Computed values

| Crystal | Space group | System | Method | Remark | Result |
|---|---|---|---|---|---|
| CaCo2SiGe | I4mm | As substituting for Si, 1 in 5 | DFT-LDA | doubtful: it includes the strain energy of another functional's geometry | substitutional energy -0.14 eV |
| wolframite-type gallium tantalate (001) surface | - | 7.4 Å thick film | r2SCAN meta-GGA | - | valence band maximum below the vacuum level 7.07 eV |
| orthorhombic La$_{2}$Ir$_{2}$Ni (100) surface | Immm | 8.5 Å thick film | GGA-PBEsol | - | specific surface energy 1.42 J/m2 |
| tetragonal yttrium pyrogermanate | - | - | LAK | doubtful: it includes the strain energy of another functional's geometry | formation energy -2.90 eV atom⁻¹ |
| triclinic HgZnSe$_{2}$ | P1 | - | evGW@r2SCAN | - | theoretical maximum bandgap in the neighbourhood of the Fermi energy 0.606 eV; theoretical gap between the highest occupied and lowest unoccupied levels 0.606 eV |
| tetragonal Cs$_{2}$CdGeTe$_{4}$ (100) surface | I$\bar{4}$2m | 4.5 Å thick film | GGA-PBEsol | - | electron affinity χ 3.65 eV |
| cubic MgPdAuZn | F$\bar{4}$3m | - | GGA-PBEsol | without LO-TO splitting | highest Γ-point phonon frequency 275 cm^-1 |
| Mg2NiO4 | Imma | - | DD-r2SCANH | - | theoretical maximum bandgap in the neighbourhood of the Fermi energy 2.445 eV; theoretical gap between the highest occupied and lowest unoccupied levels 2.445 eV |
| Be2Si2AsP3 | Pm | - | HSE06 hybrid DFT | - | harmonic average of the effective mass of holes over crystal directions 0.405 mₑ; mixing energy relative to BeSiP$_{2}$ and BeSiAs$_{2}$ in the Pmn21 structure 6.731 meV atom⁻¹ |
| tetragonal Sc$_{3}$VRu$_{4}$ (110) surface | P4/mmm | 6.6 Å thick film | r2SCAN meta-GGA | - | theoretical energy band gap 0.00 eV |
| Zr5S2 | P-1 | neutral Zr-on-S antisite, 28-atom cell, S-rich | HSE06 hybrid DFT | doubtful: it includes the strain energy of another functional's geometry | E$_{f}$ 7.28 eV |
| cubic Bi$_{2}$Pd | Fm$\bar{3}$m | bismuth-site antimony, 1/16 substitution | vdW-DF3-opt1 | doubtful: it includes the strain energy of another functional's geometry | substitutional energy -0.01 eV |